aqueous-phase Si–N bond breaking by HF in silicon nitride modeled by the Si(NH2)3-NHSi(OH)3 cluster, 3 further explicit waters, etchant at 1 mol/L, associative path by ωB97M-V/SMD//B3LYP-D4 (remark: this method missed its lab check; the change with temperature is unreliable; probably overstates the barrier, as another protonated group would leave first; ωB97M-V's Si-N barriers are far below those from measured etch rates) → Gibbs energy barrier at 80 °C (largest rise from the reactants or any minimum reached first) 42.4 kJ/mol, log10 of the Eyring rate per bond in s⁻¹ (80 °C, 1 mol/L of etchant) 6.6
aqueous cleavage of the Si-O bond of Si(OH)3-OAl(OH)3⁻ (a cluster model of a silicate of Al) by HF with H3O⁺, 3 further explicit waters, etchant at 1 mol/L, its parts already together, associative path by ωB97M-V/SMD//B3LYP-D4 (remark: this method missed its lab check; the change with temperature is unreliable; the metal has fewer neighbors than in many solids, so may react far more easily than its film; the metal may hold too few waters; forms with a further bridge, which can be much lower, were left out) → Gibbs energy barrier at 80 °C (largest rise from the reactants or any minimum reached first) 51.2 kJ/mol, log10 of the Eyring rate per bond in s⁻¹ (80 °C, 1 mol/L of preassociated etchant) 5.3